monoclinic Si2Ge3 (C2/m) was studied in PBEsol, where its average volume per atom equals 21.6 Å³/atom.
orthorhombic Ce2Fe3CoP4 (C222) was studied in r2SCAN, where its ΘD (elastic) equals 488.0 K.
Within r2SCAN, tetragonal RhCu7 (P4/mmm) is found to have an average volume per atom of 11.8 Å³/atom.
Within OFR2, tetragonal CaCuPN (P4/nmm) is found to have an average volume per atom of 14.1 Å³/atom.
Within PET-OMat-S (machine-learned potential), monoclinic Ba4PI4Br (C2/m) (-0.8% biaxial strain parallel to (100)) is found to have a total energy per atom referenced to zero strain of 0.646 meV per atom and a mean in-plane stress (negative in compression) of -0.280 GPa.
Within PBEsol+SOC, orthorhombic KLi2Bi (Pmmn) is found to have an E_f of -0.49 eV atom⁻¹.
rhombohedral Mg2AlBiO6 (R3) was studied in PBEsol+D3, where its me* equals 0.38 m_0.
Within r²SCAN-L, orthorhombic CaAu (Cmcm) is found to have an electronic DOS in a window of about ±0.2 eV centered on the Fermi energy of 0.599 states/eV per atom and a mean Fermi speed of 5.201 10⁵ m/s.
Within PBEsol, cubic SrHfIrAl (F-43m) is found to have a me* of 0.76 m_0.
Within HSE06, Li2BaTiO4 (I-42m) (+1.5% uniaxial strain along [001], other dimensions held) is found to have a calculated E_gap of 6.01 eV.
Within optPBE-vdW, orthorhombic K2Li2TeSe (Pmc21) is found to have an average volume per atom of 26.9 Å³/atom.
Within PBEsol, trigonal GaAl2P2As (P3m1) (under 2 GPa pressure) is found to have an average volume per atom of 20.7 Å³/atom.